First-principles data

Ga incorporated on the Si sublattice in Al6Be5Si5As16 (#81) was studied in derived from HSE06, and from a hydrogen-like model (on r²SCAN's band mass), and from the study of a defect (r²SCAN, against HSE06's band edges), where its formation energy of the ionized Ga dopant with the Fermi level at the valence band maximum equals -0.35 eV.